Compound & Symmetry & Case & Method & Remark & Result \\
\hline
diamond cubic silicon & Fd-3m & boron interstitial, charge -1, C1 but nearly Cs symmetry, local vibrational mode: the highest of 3 & RPBE at r2SCAN's lattice & - & harmonic vibrational frequency (64-site supercell, single k-point) 813 cm-1 \\
α-cristobalite SiO2(101) with 4.9 NH2 per nm² & - & band of the rock of CH3 bonded to Si (mixed with the antisymmetric Si-C stretch of CH3 bonded to Si; the 3rd highest in wavenumber of 3 such; 2 modes per cell) at the reacting site after the step N-H* + SiMe3(NMe2) → N-SiMe3* + HNMe2, 1.6 nm² cell & r2SCAN+rVV10 & such values missed their lab check in r2SCAN+rVV10; one of several forms of this termination; the product may have lower forms & harmonic freq. (intensity-weighted avg.) 686 cm-1; harmonic freq. (deuterated, H → D) 540 cm-1 \\
rhombohedral perovskite lanthanum aluminate & - & hydrogen interstitial, charge +1, C1 symmetry, local vibrational mode: the highest of 3, mainly a stretch of O-H & r2SCAN & rough, as the stretch pulls hard on its neighbours & ν_harm 3289 cm-1; harmonic wavenumber with deuterium substituted for the hydrogen atom of the defect 2398 cm-1; ω_harm (¹⁶O→¹⁸O, one O at 0.98 Å from defect H) 3278 cm-1 \\
clean AlAs(110) & - & gain peak (mostly the symmetric C-H stretch of CH3 bonded to C) in the infrared difference spectrum (after less before, reacting groups only, field normal to the surface, 20 cm-1 line width) of the step AsH2C(CH3)3(g) → AsHC(CH3)3* + H* (at two bonded surface atoms (bare Al and bare As)), 1.4 nm² cell & r2SCAN+rVV10 & the product may have lower forms & ν̃_harm 2988 cm-1 \\
beta-silicon nitride & - & hydrogen interstitial, charge -1, Cs symmetry, local vibrational mode: the 2nd highest of 3 & RPBE at r2SCAN's lattice & - & ν_harm 1745 cm-1 \\
hydroxylated monoclinic HfO2(-111), with 2.3 terminal OH and 2.3 bridging OH per nm² & - & band of the Si-N stretch of N bonded to two C, Hf and Si (mixed with the skeletal bend at N bonded to two C, Hf and Si; symmetric Si-C stretch of CH3 bonded to Si; one mode per cell) at the reacting site after the step O-H* + SiMe2(NMe2)2 → O-SiMe2(NMe2)* + HNMe2, 1.3 nm² cell & r2SCAN+rVV10 & such values missed their lab check in r2SCAN+rVV10; the product may have lower forms & ν̃_harm 607 cm-1; harmonic freq. (deuterated, H → D) 538 cm-1 \\
clean Si0.75Ge0.25(001)-2×1 & - & band of the Si-Si stretch of SiH3 bonded to Si (mixed with the motion of the slab's own bonds; one mode per cell) at the reacting site after the step SiH4(g) → SiH3* + H* (at the two atoms of one dimer (bare Si and bare Si)), 2.4 nm² cell & r2SCAN+rVV10 & the product may have lower forms & ν̃_harm 466 cm-1 \\
wurtzite gallium nitride & - & hydrogen interstitial adjacent to a boron-for-gallium substitution, charge +1, Cs symmetry, local vibrational mode: the 9th highest of 13, mostly of atoms other than the defect's H and B, in a phonon gap & r2SCAN & its lab check passed, but had no case like this & ν_harm 492 cm-1 \\
gaseous TeF3⁻ & - & singlet, anion of: tellurium trifluoride & ωB97X-D3(BJ) & - & harmonic frequency ω_1 (of 6 modes, lowest first) 159 cm-1; harmonic frequency ω_2 (of 6 modes, lowest first) 180 cm-1; harmonic frequency ω_3 (of 6 modes, lowest first) 262 cm-1; harmonic frequency ω_4 (of 6 modes, lowest first) 435 cm-1; harmonic frequency ω_5 (of 6 modes, lowest first) 454 cm-1; harmonic frequency ω_6 (of 6 modes, lowest first) 591 cm-1 \\
diamond-cubic germanium & - & phosphorus substitutional adjacent to a nitrogen substitutional, at the measured lattice, charge 0, C3v symmetry, local vibrational mode: the highest of 3, 2-fold degenerate & PBEsol & - & harmonic vibrational frequency (64-site supercell, single k-point) 579 cm-1 \\
4H-silicon carbide & - & carbon-on-silicon antisite defect adjacent to a boron-for-silicon substitution, 4H polytype, charge +1, C1 symmetry, local vibrational mode: the 4th highest of 5 found about its light atoms, mostly of atoms other than the defect's C and B, in a phonon gap & r2SCAN & its lab check passed, but had no case like this; the structure may be metastable in r2SCAN; the structure changed as it relaxed; further local modes may be missing & ν_harm 682 cm-1; harmonic local-mode frequency with boron-10 substituted for the defect's boron-11 atom 685 cm-1 \\
monoclinic zirconia & P21/c & nitrogen interstitial, charge +1, C1 symmetry, local vibrational mode: the only one & RPBE at r2SCAN's lattice & its lab check passed, but had no case like this & ν_harm 851 cm-1 \\
gaseous NBr3 & - & name: nitrogen tribromide & ωB97X-D3(BJ) & - & harmonic frequency ω_1 (of 6 modes, lowest first) 164 cm-1; harmonic frequency ω_2 (of 6 modes, lowest first) 165 cm-1; harmonic frequency ω_3 (of 6 modes, lowest first) 234 cm-1; harmonic frequency ω_4 (of 6 modes, lowest first) 459 cm-1; harmonic frequency ω_5 (of 6 modes, lowest first) 692 cm-1; harmonic frequency ω_6 (of 6 modes, lowest first) 692 cm-1 \\
wurtzite ZnO & P63mc & Si on Zn's site, charge +2, C3v symmetry, local vibrational mode: the 2nd highest of 3, mainly a stretch of O-Si & r2SCAN & its lab check passed, but had no case like this & ν_harm 822 cm-1; ω_harm (defect ²⁸Si → ³⁰Si) 810 cm-1; ω_harm (¹⁶O→¹⁸O, one O at 1.67 Å from defect Si) 808 cm-1 \\
cubic gallium arsenide & - & beryllium-for-gallium substitution, charge -1, Td symmetry, local vibrational mode: the only one, 3-fold degenerate & RPBE at r2SCAN's lattice & - & harmonic vibrational frequency (64-site supercell, single k-point) 491 cm-1 \\